Crystal	Space group	Case	Method	Remark	Result	lab value
CaZrSiGeO7	P1	-2.4% biaxial strain in the (001) plane	rigid-ion Morse (force field)	-	volume 12.8 Å³/atom	-
Rh$_{5}$Co	P2/m, no. 10	up-up-down magnetic order	MS-B86bl	-	magnetic moment 0.15 μB/atom	-
ScAuTe$_{2}$	R$\bar{3}$m, no. 166	-	HISS	without LO-TO splitting	highest zone-center phonon 219 cm-1	-
hcp argon	-	-	HISS	-	computed band gap 11.08 eV	Ar (solid, Fm-3m): band gap 14.17 eV (exciton absorption spectrum)
UAg$_{2}$Si$_{2}$	I4/mmm, no. 139	-	MACE-MPA-0 (machine-learned potential)	-	elastic Debye temperature 290.1 K	-
Al8Sn	I4/mmm	-	PBEsol	without LO-TO splitting	highest zone-center phonon 278 cm-1	-
CoPd$_{5}$C$_{2}$	C2, no. 5	-	MACE-MPA-0 (machine-learned potential)	-	volume 12.9 Å³/atom	-
TiSnPtTe6	R3	-	r²SCAN+D3(BJ)	-	density of states within about 0.2 eV of the Fermi level 0.556 states/eV per atom	-
Rh7Zn	Fm-3m	-	BLYP	-	density of states within about 0.2 eV of the Fermi level 1.163 states/eV per atom	-
CaLaNi2Pb2	P-3m1	-	MACE-MPA-0 (machine-learned potential)	-	formation energy -0.33 eV/atom	-
Cd2Zn3Te2O3	P1	on the lattice of Mg2Zn3Te2O3	PBEsol	-	computed band gap 0.00 eV	-
Zr$_{2}$ScRh$_{3}$	Immm, no. 71	-	vdW-DF	-	density of states within about 0.2 eV of the Fermi level 0.616 states/eV per atom	-
O1-nickel dioxide	-	P$\bar{3}$m1 starting geometry	rev-vdW-DF2	-	shear modulus (Hill average) 45.19 GPa; Young's modulus (Hill average) 112.4 GPa; elastic constant C11 343.0 GPa; elastic constant C12 84.98 GPa; elastic constant C13 21.22 GPa	-
Hf$_{2}$SnS$_{4}$Se$_{2}$	P3m1, no. 156	under biaxial strain of -0.75% in the (0001) plane	r²SCANh	-	computed smallest direct gap 2.151 eV; median energy of the optical transitions 5.817 eV	-
Ga$_{2}$Al$_{6}$N$_{6}$AsP	Cm, no. 8	-	PBEsol	-	volume 12.9 Å³/atom	-
CuSF	C2/m, no. 12	-	r²SCAN	-	density of states within about 0.2 eV of the Fermi level 0.438 states/eV per atom	-